DFT results

* V3Mo intermetallic (Fm-3m): r2SCAN lowest ω_opt(Γ) (< 0 if imaginary) 230.5 cm⁻¹
* HfTiSnSiO8 (Pmmm): MACE-MPA-0 (machine-learned potential) lowest ω_opt(Γ) (< 0 if imaginary) -226.7 cm⁻¹
* A15 AuTi3: r2SCAN lowest ω_opt(Γ) (< 0 if imaginary) 106.1 cm⁻¹
* WSSe, 2D sheet, strained -1.2% along both in-plane axes: PBEsol lowest ω_opt(Γ) (< 0 if imaginary) 203.3 cm⁻¹
* MnCoPd3Pt3 intermetallic (P-4m2): SevenNet-l3i5 (machine-learned potential) lowest ω_opt(Γ) (< 0 if imaginary) 84.92 cm⁻¹
* cubic strontium zirconate (Pm-3m): PBE lowest ω_opt(Γ) (< 0 if imaginary) -68.29 cm⁻¹
* vanadium disilicide (I4/mmm): PET-MAD-S 1.6 (machine-learned potential) lowest ω_opt(Γ) (< 0 if imaginary) 341.4 cm⁻¹
* calcium sulfate (F-43m), under uniaxial strain of +2% in the [111] direction, other dimensions fixed: RPBE lowest ω_opt(Γ) (< 0 if imaginary) 26.54 cm⁻¹, ⟨ε_∞⟩ 1.818, directionally averaged long-wavelength refractive index 1.348, optical anisotropy Δn (n_e − n_o) 0.002 [measured: unstrained CaSO4 (anhydrite, Cmcm): electronic permittivity = 2.5 (polycrystal, at optical frequencies), refractive index = 1.575 (at 589 nm, single value), size of the birefringence = 0.044 (at 589 nm)]
* gamma-zirconium monohydride: PET-OMAD-S (machine-learned potential) lowest ω_opt(Γ) (< 0 if imaginary) 145.2 cm⁻¹
* titanium disulfide, 2D sheet, at the lattice parameters of TiSe2: r2SCAN (remark: doubtful) lowest ω_opt(Γ) (< 0 if imaginary) 84.83 cm⁻¹
* barium zirconium titanium oxide Ba2ZrTiO6 (Fm-3m), under uniaxial strain of +1.5% in the [110] direction, other dimensions fixed: PET-OMat-S+D3(BJ) (machine-learned potential) lowest ω_opt(Γ) (< 0 if imaginary) 30.22 cm⁻¹
* NiGeC (F-43m), at the lattice parameters of NiSiC: PBE lowest ω_opt(Γ) (< 0 if imaginary) 192.3 cm⁻¹
* GaInPAs (Pmm2), uniaxially strained by +2.4% along [010]: PBE lowest ω_opt(Γ) (< 0 if imaginary) 64.50 cm⁻¹
* nickel disilicide (Fm-3m), uniaxially strained by -0.75% along [110]: MACE-MPA-0 (machine-learned potential) lowest ω_opt(Γ) (< 0 if imaginary) 261.3 cm⁻¹
* Ru3Co2Ni intermetallic (Cmmm): PET-OMat-S (machine-learned potential) lowest ω_opt(Γ) (< 0 if imaginary) 131.9 cm⁻¹
* gallium aluminum arsenide Ga2AlAs3 (P3m1): MACE-MPA-0 (machine-learned potential) lowest ω_opt(Γ) (< 0 if imaginary) 55.43 cm⁻¹
* ilmenite magnesium titanate: PBE lowest ω_opt(Γ) (< 0 if imaginary) 215.5 cm⁻¹, ⟨ε_∞⟩ 4.701, directionally averaged long-wavelength refractive index 2.168, optical anisotropy Δn (n_e − n_o) -0.306 [measured: refractive index = 2.19 (geikielite (hexagonal), mean index)]
* ReSSe (R3m): optB88-vdW lowest ω_opt(Γ) (< 0 if imaginary) 159.6 cm⁻¹
* BiSbI6, sheet, +1.6% biaxial strain in its plane: PBEsol lowest ω_opt(Γ) (< 0 if imaginary) 23.88 cm⁻¹
* barium hafnium oxide Ba2HfO4 (I4/mmm), uniaxially strained by -3% along [001]: PBEsol lowest ω_opt(Γ) (< 0 if imaginary) 92.09 cm⁻¹
* Li4YVO6 (C2): SevenNet-l3i5 (machine-learned potential) lowest ω_opt(Γ) (< 0 if imaginary) 65.93 cm⁻¹
* MgSnN2 (R3m), at 2.5 GPa: PBE lowest ω_opt(Γ) (< 0 if imaginary) 119.8 cm⁻¹
* zirconium niobium fluoride ZrNbF6 (Fm-3m): PET-OMat-S (machine-learned potential) lowest ω_opt(Γ) (< 0 if imaginary) 26.95 cm⁻¹
* YGa3 intermetallic (Pm-3m): PET-OMAD-S (machine-learned potential) lowest ω_opt(Γ) (< 0 if imaginary) 86.33 cm⁻¹
* germanium carbide (P63/mmc), under 1 GPa: MACE-MPA-0+D3(BJ) (machine-learned potential) lowest ω_opt(Γ) (< 0 if imaginary) -82.22 cm⁻¹
* Y4MnFe3Si4 (P-4m2): PET-OMat-S (machine-learned potential) lowest ω_opt(Γ) (< 0 if imaginary) 56.53 cm⁻¹
* AlIn2P2Sb (Imm2): PBEsol lowest ω_opt(Γ) (< 0 if imaginary) 48.85 cm⁻¹
* GeSi11 (R3): PET-OMat-S (machine-learned potential) lowest ω_opt(Γ) (< 0 if imaginary) 105.2 cm⁻¹
* titanium tantalum niobium silicide Ti2TaNbSi8 (Cm): PET-MAD-S 1.6 (machine-learned potential) lowest ω_opt(Γ) (< 0 if imaginary) 115.6 cm⁻¹
* LiNa3O2 (R-3m): SevenNet-l3i5 (machine-learned potential) lowest ω_opt(Γ) (< 0 if imaginary) -86.28 cm⁻¹
* gallium aluminum phosphide Ga2AlP3 (I-4m2): GFN1-xTB (tight binding) lowest ω_opt(Γ) (< 0 if imaginary) 87.39 cm⁻¹
* strontium subnitride (R-3m), uniaxially strained by +2.4% along [0001]: PET-OMAD-S (machine-learned potential) lowest ω_opt(Γ) (< 0 if imaginary) 100.7 cm⁻¹